First-principles data

1. Si(110) surface with each topmost Si atom bonded to one H atom, etch step (*Si)(*SiH)2Si• + XeF2(g) → (*Si)(*SiH)2SiF + XeF(g) (the dangling bond taking F from XeF2), simulation cell of 1.25 nm²: r2SCAN+rVV10 (remark: so low a frequency is only rough) lower bound for the imaginary wavenumber at the transition state 119 cm⁻¹
2. α-cristobalite SiO2(101) surface with 4.9 single silanols/nm², etch step (*CH2)(*O)2SiF + H(g) → (*CH2)(*O)SiHF + *O• (H• breaking the Si-O back bond, from the Si side; CH2 in place of one of the site's O neighbours), simulation cell of 1.63 nm²: r2SCAN+rVV10 (remark: the saddle may be that of another motion; so low a frequency is only rough) lower bound for the imaginary wavenumber at the transition state 195 cm⁻¹